| Crystal | Space group | Case | Functional | Remark | Result |
|---|---|---|---|---|---|
| PF3/Si-covered δ-Ni2Si(100) (b < a < c, Ni-terminated, 15.3 Si/nm²) | - | 1.05 nm² of surface per periodic cell | rev-vdW-DF2 | - | adsorbate net charge from Bader charge analysis -0.07 e; Δφ on adsorption 0.29 eV; maximum harmonic vibrational wavenumber of the adsorbate 800 cm-1 |
| the reaction SiH2Cl2* → SiHCl2* + H* on Si-terminated NbSi2(10-12) precovered with 3.9 N(CH3)2 per nm² | - | 1.53 nm² cell | RPBE//rev-vdW-DF2 | the surface itself rearranges; the layer rearranges into a higher form than its reference, and a lower one may exist; getting through the layer probably has a higher barrier | reverse activation barrier from the separately adsorbed products 0.08 eV; apparent activation energy relative to the gas-phase reactant 1.23 eV |
| isolated In adatom on Hf(0001) | - | - | PBEsol | - | adatom–Hf bond length (shortest) at the lowest-barrier diffusion transition state 2.93 Å; vertical distance above the clean surface's outermost atom at the saddle of the minimum-barrier hop 2.36 Å; unsigned Hirshfeld spin moment of the adatom in the transition state for the easiest hop 0.00 μ_B |
| interstitial O near the interface of amorphous Al2O3 on bixbyite In2O3(001) | - | 0.0 Å into the amorphous Al2O3 from interface 2, bonded to 2 Al + 1 O at charge +2, bonded to 4 In at charge -2 | HSE06 | one site in one model; its depth differs with its charge | net spin polarization N↑ − N↓ in charge state -1 1 μ_B; minimum bond length at the O atom (O–In bond), charge state -1 2.066 Å; IAO partial charge on O (charge state -1) -0.59 e; Hirshfeld spin on the main spin-bearing atom, O, q = -1 0.55 μ_B |
| amorphous phase of InGaZnO4 (270 K/ps quench) | - | O atom (neighbours Zn at 1.99 Å (which has 3 O), Ga at 1.99 Å (5 O), Ga at 2.05 Å (5 O), In at 2.20 Å (6 O); 2.74 Å from the defect) at an O vacancy (charge 0; the missing O was bonded to 1 Ga and 2 Zn; nearest metals Ga at 1.5 Å, Zn at 1.7 Å, Zn at 1.9 Å, Ga at 2.7 Å and Ga at 2.7 Å) | LAK with a full core hole on r²SCAN geometries | such values missed their lab check; a learned potential made the glass; includes a lasting rearrangement of the glass | change in oxygen K-edge X-ray absorption onset energy from that of the same atom without the defect 0.22 eV; O K-edge XANES centroid shift (same atom, with defect minus without) -0.38 eV |
| N2TaTi | I41/amd, No. 141 | F bound to the Ti vacancy, F next to 6 N, 2 Ta and 1 Ti, vacancy formation included, F from HF releasing H2, removed Ti referenced to the pure element | r²SCAN+rVV10 on rescaled r²SCAN geometries | not checked against measurements; the real crystal is probably full of vacancies, unlike this ideal one | solution energy without ZPE correction 3.48 eV; E_sol incl. r2SCAN ZPE 3.44 eV |
| oxygen vacancy with adjacent nitrogen substitution (2 N for 2 O) close to the interface of amorphous SiO2 on amorphous InGaZnO4 (model 2) | - | d_int = 3.2 Å (in a-InGaZnO4, from interface #1) | r2SCAN | one site in one model; a nearby site is lower; a lower state of another sort isn't counted; a lower structure may be missing; involves a charge at which two N have bonded as N2 or its anion; the defect moves or rebonds away from this site; an unsure charge correction; not checked against measurements | passivation energy relative to N2 and O2 molecular reservoirs (negative = exothermic), EF at midgap of amorphous InGaZnO4 0.83 eV |
| gas-phase dissociation RhCp(NCMe) → Rh(NCMe) + Cp | - | NCMe: acetonitrile | r²SCAN-D4//ωB97X-D3(BJ) | not checked against measurements | dissociation energy at 0 K 3.67 eV |
| Ge4SSe3 | P-1, No. 2 | molybdenum replacing germanium, chemically ordered alloy, 2i lattice site, coordination shell of 1 S and 2 Se with mean radius 2.53 Å | HSE06 | - | d_min(Mo–S), q = +1 2.43 Å; Δr(Mo) from the lattice site, q = +1 0.75 Å; d_min(Mo–S), q = 0 2.46 Å; Δr(Mo) from the lattice site, q = 0 0.83 Å; d_min(Mo–S), q = -1 2.47 Å; Δr(Mo) from the lattice site, q = -1 0.90 Å |
| H/Si(100)-(2×1) with H-Si-Si-H dimers | - | etch step (*Si)2(*SiH)Si• + IF5(g) → (*Si)2(*SiH)SiF + IF4(g) (the dangling bond taking F from IF5), computational cell spanning 1.18 nm² in the surface plane | transition-state theory on rev-vdW-DF2//r²SCAN+rVV10 | r2SCAN+rVV10 missed its lab check on barriers; semilocal DFT tends to lower or remove radicals' barriers | log10 of the elementary-step rate per free surface site in s⁻¹ from the gas at p = 1 Torr and T = 600 °C 4.4 |
| tetragonal O3SrTi | - | mercury replacing titanium, charge -1, spin 1/2, about C1 symmetry, nucleus: O with 1 Ti at 1.76 Å, 1 Hg at 2.26 Å and 3 Sr at 2.48 to 2.88 Å, 2.26 Å from the atom with the most spin | HSE06 | this charge is never the stable one; some of the distortion may be the host's own | isotropic hyperfine parameter a for ¹⁷O 9.50 MHz; ¹⁷O anisotropic hfi parameter (A∥ − a)/2 0.45 MHz; nuclear quadrupole coupling constant of ¹⁷O 0.95 MHz; EFG asymmetry parameter η 0.72; local spin population from Voronoi analysis -0.007 electrons; net s-electron spin within the atom's projector augmented-wave sphere -0.001 electrons |
| Ni3Sn4 | C2/m, No. 12 | Ni3Sn4-type structure, axes b < c < a, β = 105°, in shear on (100) along [010], other stresses relaxed | r2SCAN | - | shear component of the Cauchy stress at an imposed shear strain of 1.4% 0.76 GPa; shear component of the Cauchy stress at an imposed shear strain of 3.5% 1.89 GPa; shear component of the Cauchy stress at an imposed shear strain of 7% 3.75 GPa; shear component of the Cauchy stress at an imposed shear strain of 10.5% 5.45 GPa; shear component of the Cauchy stress at an imposed shear strain of 14% 6.94 GPa; shear component of the Cauchy stress at an imposed shear strain of 17.5% 8.16 GPa |